## monolayer In2Se3-oct stacked on monolayer GeH
HSE06 with r²SCAN's spin-orbit shift results
remark: unreliable, as it has next to no gap
calculated band gap of GeH: 1.952 eV
calculated band gap of In$_2$Se$_3$-oct: 1.504 eV